Relaxed structures from a DFT study of the ligand transfer F* + Si(CH3)4 → CH3* + SiF(CH3)3, which hands CH3 to a top Ga atom (originally bonded to 3 F and 2 O) on fluorinated β-Ga2O3(010), with 11.6 F per nm²

They can include metastable forms and reference structures, such as a clean host or a free molecule. Learned potentials proposed many of the starting structures, and made any amorphous part.

A slab (C4F32Ga48H12O56Si), relaxed in r2SCAN+rVV10 with the first 48 atoms held:
153
Lattice="11.595 0 0 -2.9132 11.8541 0 0 0 27.5" pbc="T T F"
F 0.421 1.846 6.002
F 6.207 1.847 6.006
F 2.45 10.017 6.001
F 8.243 10.016 6
F 1.438 5.93 6.186
F 7.235 5.929 6.186
F 4.337 5.929 6.371
F 10.134 5.93 6.371
Ga 0.072 5.023 7.224
Ga 5.868 5.022 7.224
Ga 2.802 6.839 7.224
Ga 8.6 6.838 7.224
F 1.545 0.019 7.572
F 7.342 0.02 7.572
Ga 1.18 1.976 7.566
Ga 6.975 1.976 7.567
O 1.456 3.825 7.609
F 4.438 3.794 7.647
O 7.253 3.825 7.608
F 10.237 3.793 7.646
O 1.418 8.035 7.608
O 7.216 8.034 7.609
F -1.565 8.067 7.646
F 4.232 8.066 7.645
Ga 1.692 9.885 7.566
Ga 7.489 9.884 7.566
F 1.327 11.842 7.574
F 7.126 11.844 7.573
O 0.003 5.939 8.832
O 2.871 5.923 8.832
O 5.801 5.938 8.832
O 8.669 5.922 8.832
O 2.711 2.022 8.922
O 8.508 2.022 8.923
Ga 2.882 4.02 8.894
Ga 8.68 4.019 8.893
Ga -0.009 7.841 8.893
Ga 5.79 7.84 8.894
O 0.161 9.838 8.921
O 5.959 9.839 8.92
Ga 4.268 1.071 9.055
Ga 10.066 1.071 9.054
O 0.104 1.823 9.086
O 5.9 1.823 9.087
O 2.77 10.037 9.085
O 8.567 10.038 9.085
Ga -1.396 10.79 9.053
Ga 4.402 10.79 9.053
Ga 5.759 4.845 10.319
Ga -0.037 4.851 10.322
Ga 2.913 7.007 10.33
Ga 8.709 7.018 10.311
O 4.148 3.975 10.378
O 9.959 3.964 10.372
O -1.28 7.901 10.372
O 4.514 7.897 10.382
O 7.334 3.848 10.467
O 1.534 3.852 10.47
O 1.346 8.024 10.481
O 7.133 8.011 10.459
Ga 7.321 10.007 10.549
O 4.271 0.071 10.608
O 10.063 0.062 10.596
Ga 1.335 1.859 10.566
Ga 7.137 1.861 10.562
Ga 1.537 10.017 10.573
O -1.387 11.802 10.579
O 4.41 11.8 10.576
O 8.631 5.981 11.837
Ga 2.969 4.074 11.897
Ga 8.788 4.065 11.889
O 0.08 5.885 11.857
O 5.845 5.861 11.865
O 2.819 6.002 11.883
Ga -0.1 7.795 11.883
Ga 5.7 7.776 11.894
O 2.776 2.079 11.986
O 8.586 2.077 11.983
O 0.088 9.783 11.993
O 5.887 9.774 11.985
O 5.973 1.943 12.076
O 0.154 1.953 12.077
O 2.689 9.929 12.128
O 8.513 9.887 12.053
Ga -1.484 10.785 12.114
Ga 4.311 10.773 12.097
Ga 4.355 1.086 12.18
Ga 10.148 1.062 12.166
O 4.212 4.088 13.366
O 10.023 4.125 13.379
Ga 5.85 4.816 13.377
Ga 0.059 4.875 13.393
Ga 2.835 7.014 13.417
Ga 8.654 6.99 13.364
O -1.302 7.731 13.371
O 4.458 7.797 13.396
O 1.608 3.919 13.512
O 7.43 3.922 13.496
O 7.073 7.898 13.459
Ga 7.285 9.943 13.53
Ga 1.421 1.89 13.557
Ga 7.236 1.893 13.568
O 1.312 8.007 13.593
Ga 1.385 10.025 13.589
O -1.513 11.835 13.614
O 4.354 11.822 13.611
O 4.283 0.052 13.706
O 7.159 11.848 13.671
F 8.815 9.57 14.746
F -0.097 2.1 14.803
F 5.759 2.135 14.752
O 8.655 2.116 14.84
O 2.799 2.113 14.852
Ga 3.117 3.949 14.878
Ga 8.9 3.967 14.864
F 0.119 5.946 14.879
F 2.804 5.912 14.888
F 5.896 5.888 14.877
F 8.569 5.95 14.858
Ga 5.621 7.815 14.866
Ga -0.226 7.927 14.893
O 5.991 9.65 14.885
O -0.001 9.783 14.875
F 2.987 9.974 15.089
Ga 4.623 10.799 15.101
Ga -1.494 10.894 15.22
Ga 10.023 0.95 15.336
Ga 4.153 0.972 15.391
F 8.431 11.637 16.029
F 5.529 11.834 16.29
F 2.308 0.015 16.431
F 3.937 4.062 16.422
F 4.815 7.757 16.419
F 9.52 4.237 16.478
F -0.92 7.74 16.485
H 1.453 2.751 16.811
H 0.389 4.199 16.849
C 5.037 0.461 17.025
H 6.106 0.666 16.978
F 10.172 1.743 17.169
H 1.928 11.268 17.248
C 0.86 3.415 17.445
H 4.614 1.072 17.824
H 1.543 3.886 18.155
Si -0.407 2.415 18.343
H 0.961 0.378 18.474
H 9.624 4.224 18.895
C 0.328 0.934 19.168
C 10.054 3.379 19.431
H 11.152 0.262 19.55
H 9.243 2.751 19.807
H 0.948 1.244 20.013
H 10.605 3.759 20.294

A slab (C4F32Ga48H12O56Si), relaxed in r2SCAN+rVV10 with the first 48 atoms held:
153
Lattice="11.595 0 0 -2.9132 11.8541 0 0 0 27.5" pbc="T T F"
F 0.421 1.846 6.002
F 6.207 1.847 6.006
F 2.45 10.017 6.001
F 8.243 10.016 6
F 1.438 5.93 6.186
F 7.235 5.929 6.186
F 4.337 5.929 6.371
F 10.134 5.93 6.371
Ga 0.072 5.023 7.224
Ga 5.868 5.022 7.224
Ga 2.802 6.839 7.224
Ga 8.6 6.838 7.224
F 1.545 0.019 7.572
F 7.342 0.02 7.572
Ga 1.18 1.976 7.566
Ga 6.975 1.976 7.567
O 1.456 3.825 7.609
F 4.438 3.794 7.647
O 7.253 3.825 7.608
F 10.237 3.793 7.646
O 1.418 8.035 7.608
O 7.216 8.034 7.609
F -1.565 8.067 7.646
F 4.232 8.066 7.645
Ga 1.692 9.885 7.566
Ga 7.489 9.884 7.566
F 1.327 11.842 7.574
F 7.126 11.844 7.573
O 0.003 5.939 8.832
O 2.871 5.923 8.832
O 5.801 5.938 8.832
O 8.669 5.922 8.832
O 2.711 2.022 8.922
O 8.508 2.022 8.923
Ga 2.882 4.02 8.894
Ga 8.68 4.019 8.893
Ga -0.009 7.841 8.893
Ga 5.79 7.84 8.894
O 0.161 9.838 8.921
O 5.959 9.839 8.92
Ga 4.268 1.071 9.055
Ga 10.066 1.071 9.054
O 0.104 1.823 9.086
O 5.9 1.823 9.087
O 2.77 10.037 9.085
O 8.567 10.038 9.085
Ga -1.396 10.79 9.053
Ga 4.402 10.79 9.053
Ga 5.759 4.84 10.315
Ga -0.041 4.858 10.328
Ga 2.914 7.011 10.325
Ga 8.71 7.013 10.317
O 4.15 3.969 10.377
O 9.953 3.97 10.382
O -1.282 7.903 10.379
O 4.517 7.894 10.376
O 7.333 3.842 10.474
O 1.531 3.855 10.467
O 1.342 8.016 10.476
O 7.134 8.01 10.461
O 4.267 0.067 10.599
O 10.064 0.063 10.595
Ga 1.342 1.862 10.552
Ga 7.138 1.853 10.572
Ga 1.542 10.012 10.571
Ga 7.319 10.004 10.55
O -1.387 11.804 10.57
O 4.409 11.798 10.589
Ga 2.967 4.074 11.892
Ga 8.776 4.068 11.901
O 0.045 5.884 11.873
O 5.851 5.861 11.852
O 2.799 5.991 11.867
O 8.632 5.991 11.858
Ga -0.099 7.802 11.894
Ga 5.696 7.778 11.892
O 2.785 2.076 11.969
O 8.589 2.08 12.001
O 0.104 9.78 11.999
O 5.884 9.787 11.977
O 5.973 1.939 12.098
O 0.168 1.953 12.068
O 2.71 9.921 12.088
O 8.494 9.896 12.068
Ga -1.483 10.754 12.077
Ga 4.316 10.795 12.147
Ga 4.356 1.073 12.164
Ga 10.158 1.069 12.153
O 4.203 4.082 13.376
O 9.995 4.106 13.41
Ga 0.034 4.853 13.394
Ga 5.825 4.852 13.38
Ga 2.813 6.995 13.405
Ga 8.635 7.039 13.364
O 4.45 7.726 13.368
O -1.328 7.805 13.388
Ga 1.444 1.865 13.524
O 1.595 3.919 13.495
O 7.386 3.919 13.515
O 7.048 7.925 13.468
Ga 7.209 9.973 13.533
Ga 7.222 1.88 13.588
O 1.273 7.973 13.56
Ga 1.489 10.004 13.605
O -1.44 11.802 13.578
O 4.341 0.043 13.69
O 10.177 0.037 13.689
O 4.42 11.836 13.659
F -0.056 2.092 14.784
O 2.78 2.088 14.824
O 5.858 9.671 14.82
F 8.704 9.655 14.801
F 2.991 9.77 14.805
F 5.725 2.072 14.864
O 8.59 2.154 14.893
Ga 3.077 3.93 14.868
Ga 8.835 4.013 14.884
F 0.081 5.934 14.881
F 2.772 5.906 14.88
F 5.885 5.904 14.885
F 8.563 5.982 14.851
Ga 5.554 7.844 14.868
Ga -0.205 7.899 14.888
O 0.086 9.786 14.947
Ga -1.423 10.778 15.111
Ga 4.21 0.981 15.343
Ga 10.031 1.075 15.277
Ga 4.59 10.889 15.278
F 6.208 11.685 16.255
F -2.207 11.737 16.354
F 3.803 4.047 16.453
F 9.408 4.249 16.521
F 4.821 7.744 16.451
F -0.962 7.779 16.457
F 3.632 11.661 16.517
F 10.515 1.818 17.042
C 3.915 0.327 17.13
H 1.271 11.132 17.226
H 2.871 0.496 17.392
H 4.553 0.913 17.791
H 7.649 1.316 17.933
H 7.853 3.071 18.132
C 8.114 2.094 18.542
Si 9.942 1.887 18.637
H -1.023 4.248 18.786
H 7.067 11.289 18.816
H 11.552 0.124 19.238
H 0.333 3.206 19.248
C 10.473 0.26 19.334
C -0.748 3.339 19.324
H 7.688 2.026 19.548
H 10.218 0.194 20.394
H 10.601 3.479 20.38

A slab (CF31Ga48H3O56), relaxed in r2SCAN+rVV10 with the first 48 atoms held:
139
Lattice="11.595 0 0 -2.9132 11.8541 0 0 0 27.5" pbc="T T F"
F 0.421 1.846 6.002
F 6.207 1.847 6.006
F 2.45 10.017 6.001
F 8.243 10.016 6
F 1.438 5.93 6.186
F 7.235 5.929 6.186
F 4.337 5.929 6.371
F 10.134 5.93 6.371
Ga 0.072 5.023 7.224
Ga 5.868 5.022 7.224
Ga 2.802 6.839 7.224
Ga 8.6 6.838 7.224
F 1.545 0.019 7.572
F 7.342 0.02 7.572
Ga 1.18 1.976 7.566
Ga 6.975 1.976 7.567
O 1.456 3.825 7.609
F 4.438 3.794 7.647
O 7.253 3.825 7.608
F 10.237 3.793 7.646
O 1.418 8.035 7.608
O 7.216 8.034 7.609
F -1.565 8.067 7.646
F 4.232 8.066 7.645
Ga 1.692 9.885 7.566
Ga 7.489 9.884 7.566
F 1.327 11.842 7.574
F 7.126 11.844 7.573
O 0.003 5.939 8.832
O 2.871 5.923 8.832
O 5.801 5.938 8.832
O 8.669 5.922 8.832
O 2.711 2.022 8.922
O 8.508 2.022 8.923
Ga 2.882 4.02 8.894
Ga 8.68 4.019 8.893
Ga -0.009 7.841 8.893
Ga 5.79 7.84 8.894
O 0.161 9.838 8.921
O 5.959 9.839 8.92
Ga 4.268 1.071 9.055
Ga 10.066 1.071 9.054
O 0.104 1.823 9.086
O 5.9 1.823 9.087
O 2.77 10.037 9.085
O 8.567 10.038 9.085
Ga -1.396 10.79 9.053
Ga 4.402 10.79 9.053
Ga 5.758 4.846 10.32
Ga -0.038 4.855 10.327
Ga 2.908 7.008 10.329
Ga 8.711 7.013 10.317
O 4.148 3.976 10.378
O 9.958 3.966 10.373
O -1.28 7.9 10.372
O 4.513 7.892 10.38
O 7.332 3.847 10.467
O 1.534 3.856 10.47
O 1.345 8.029 10.483
O 7.132 8.004 10.461
Ga 7.324 9.996 10.547
O 4.269 0.074 10.609
O 10.061 0.05 10.58
Ga 1.341 1.862 10.563
Ga 7.134 1.859 10.563
Ga 1.538 10.02 10.576
O -1.391 11.802 10.582
O 4.412 11.798 10.58
O 8.628 5.978 11.846
Ga 2.969 4.078 11.898
Ga 8.785 4.063 11.891
O 0.076 5.893 11.861
O 5.85 5.856 11.871
O 2.818 6.005 11.883
Ga -0.106 7.804 11.889
Ga 5.695 7.767 11.892
O 2.773 2.081 11.987
O 8.583 2.076 11.98
O 0.085 9.79 11.995
O 5.887 9.763 11.981
Ga 10.15 1.071 12.122
O 5.97 1.941 12.075
O 0.155 1.958 12.07
O 2.689 9.938 12.133
O 8.519 9.873 12.051
Ga -1.489 10.79 12.122
Ga 4.316 10.774 12.106
Ga 4.35 1.087 12.185
O 4.216 4.086 13.364
O 10.03 4.124 13.368
Ga 5.856 4.809 13.386
Ga 0.062 4.884 13.398
Ga 2.83 7.021 13.416
Ga 8.657 6.965 13.387
O -1.319 7.75 13.374
O 4.459 7.795 13.391
O 1.608 3.925 13.508
O 7.44 3.916 13.508
O 7.084 7.892 13.48
Ga 7.278 9.917 13.514
Ga 1.414 1.901 13.561
Ga 7.221 1.897 13.572
O 1.306 8.015 13.591
Ga 1.382 10.033 13.592
O -1.534 11.843 13.625
O 4.36 11.825 13.622
O 7.161 11.825 13.599
O 4.272 0.06 13.714
F -0.129 2.123 14.791
F 5.757 2.14 14.755
O 8.658 2.105 14.842
F 8.779 9.647 14.804
O 2.782 2.12 14.858
Ga 3.122 3.95 14.876
Ga 8.946 3.955 14.878
F 2.804 5.913 14.878
F 5.903 5.894 14.878
F 8.597 5.917 14.888
F 0.118 5.964 14.875
Ga 5.611 7.819 14.87
Ga -0.236 7.935 14.897
O 5.98 9.658 14.874
O -0.004 9.791 14.874
F 2.984 9.983 15.097
Ga 4.617 10.807 15.123
Ga 10.01 0.918 15.207
Ga -1.489 10.908 15.233
Ga 4.124 0.974 15.414
F 8.352 11.78 16.096
F 8.484 0.002 16.278
F 2.29 0.023 16.44
F 3.927 4.07 16.421
F -1.012 7.767 16.449
F 4.776 7.775 16.404
F 9.679 4.074 16.455
C 5.039 0.457 17.027
H 6.107 0.67 16.962
H 1.939 11.262 17.247
H 4.629 1.061 17.837
